At the SevenNet-l3i5 (machine-learned potential) level, a neutral As vacancy in CrZn3As2Cl2 (Cmm2) (32-atom cell, from the pure elements) (remark: doubtful: it relaxed to a cell whose proportions differ from the given one's by over 8%) shows a formation energy E_f of 0.82 eV.